DFT results

low-density non-crystalline InGaZnO4 (mass density 5.24 g/cm³), In atom (bonded to 5 O; 4.00 Å from the defect) at an O vacancy holding one H (charge +1; as H on metal; the missing O was bonded to 1 In and 2 Zn; nearest metals Zn at 1.8 Å, In at 2.2 Å, Zn at 2.9 Å, Ga at 3.1 Å and Ga at 3.2 Å) | HSE06 on r2SCAN geometries (remark: such values missed their lab check, which had only other elements; a learned potential made the glass; the sign means little, as η is near 1) | quadrupole coupling C_Q of ¹¹⁵In 94 MHz